First-principles data

Task: estimate the GGA-PBEsol result for TiV2MoSe6 in R3 (remark: doubtful).
Answer: density of states within about 0.2 eV of the Fermi level 0.646 states/eV per atom, spin polarisation near the Fermi level 34.63 % and largest spin moment on one atom 1.367 μB

Task: estimate the GGA-PBEsol result for ZrCuAuZn in F-43m.
Answer: formation energy -0.4 eV per atom